ruthenium (Ru) [P63/mmc], substrate-free layer, 1.17 nm thick, parallel to the (10-10) plane, 10 atomic layers thick, both surfaces Ru-terminated and cut 0.78 Å above the subsurface layer, ordered Cl overlayer of 8.7 atoms nm⁻² on top, T = 300 K, current in the [0001] direction
functional: RPBE on rescaled r2SCAN geometries
remark: not checked against measurements; functionals differ widely on its moments; the adsorbed atoms are so close that they probably repel and overlap
ballistic conductance per unit width for a Fermi level shift of -0.2 eV: 14.2 G₀/nm
ballistic conductance per unit width for a Fermi level shift of -0.1 eV: 14.2 G₀/nm
ballistic conductance per unit width for a Fermi level shift of +0.1 eV: 13.8 G₀/nm
ballistic conductance per unit width for a Fermi level shift of +0.2 eV: 17.1 G₀/nm

Al1 Pt1 [P213], substrate-free layer, 1.22 nm thick, parallel to the (100) plane, 10 at. layers, each face Al/Pt-term. and cut 0.92 Å above next Al/Pt layer, ordered F(ads) on top face, 4.2 at./nm², T = 300 K, I ∥ higher-conductance in-plane <100>
functional: RPBE on rescaled r2SCAN geometries
remark: not checked against measurements
ballistic conductance per unit width for a Fermi level shift of -0.2 eV: 5.71 G₀/nm
ballistic conductance per unit width for a Fermi level shift of -0.1 eV: 4.12 G₀/nm
ballistic conductance per unit width for a Fermi level shift of +0.1 eV: 4.61 G₀/nm
ballistic conductance per unit width for a Fermi level shift of +0.2 eV: 4.62 G₀/nm

zirconium disilicide (ZrSi2) [Cmcm], substrate-free layer, 1.83 nm thick, parallel to the (001) plane, conduction along [100] at 300 K, 10 atomic planes thick
functional: PBEsol on rescaled r2SCAN geometries
remark: not checked against measurements
ballistic conductance per unit width for a Fermi level shift of -0.2 eV: 8.23 G₀/nm
ballistic conductance per unit width for a Fermi level shift of -0.1 eV: 7.47 G₀/nm
ballistic conductance per unit width for a Fermi level shift of +0.1 eV: 4.86 G₀/nm
ballistic conductance per unit width for a Fermi level shift of +0.2 eV: 3.72 G₀/nm

molybdenum disilicide (MoSi2) [I4/mmm], substrate-free layer, 2.94 nm thick, parallel to the (110) plane, 13-atomic-layer slab, ordered F adsorption on the top side at a coverage of 5.6 × 10¹⁴ atoms/cm², conduction along [1-1-1] at 300 K
functional: PBEsol on rescaled r2SCAN geometries
remark: not checked against measurements
ballistic conductance per unit width for a Fermi level shift of -0.2 eV: 9.48 G₀/nm
ballistic conductance per unit width for a Fermi level shift of -0.1 eV: 7.62 G₀/nm
ballistic conductance per unit width for a Fermi level shift of +0.1 eV: 8.43 G₀/nm
ballistic conductance per unit width for a Fermi level shift of +0.2 eV: 8.04 G₀/nm